Calculated properties

## Cs2LuScSe4 in R-3m, rhombohedral
GGA-PBEsol results
hole eff. mass (directional harmonic avg.): 0.385 m_0
G_Hill: 25.16 GPa
VRH Young's modulus: 62.70 GPa
C11: 72.81 GPa
C12: 20.57 GPa